PBEsol gives SrCaScAgTe4 (space group P2/m) (remark: doubtful: the cell and its end members may not have kept one structure) an energy of mixing from Ca2ScAgTe4 and Sr2ScAgTe4 in the P2/m structure of -10.57 meV/atom.